DFT results

Within DFT-HSE06, PbHgSSe (#156) is found to have a calculated energy band gap of 1.45 eV.
Within DFT-HSE06, AlBP2 (R3m) (+1% uniaxial strain along [0001]) is found to have a calculated energy band gap of 1.27 eV.
Mg5SSe4 (Immm) (+3.6% uniaxial strain along [010]) was studied in B1WC, where its calculated energy band gap equals 2.70 eV.
Sr6Mg3ZnCu2 (Cmmm) was studied in DFT-HSE06, where its calculated energy band gap equals 0.00 eV.